HSE gives a gallium-for-indium substitution (Ga_In) in bixbyite indium oxide (Ia-3) (S6-symmetric In site, charge +2) (remark: rough, as an atom is too loosely held to be harmonic) a longitudinal force constant Φ_L(Ga–O) for the 2 O atoms nearest to Ga of 10.0 eV/Å², a k_stretch(Ga–O) for the 3rd nearest O of 11.8 eV/Å², a spring constant along the line from gallium to the 4th closest oxygen atom of 0.2 eV/Å², a spring constant along the line from gallium to the 5th closest oxygen atom of -0.6 eV/Å² and a spring constant along the line from gallium to the 6th closest oxygen atom of 0.7 eV/Å².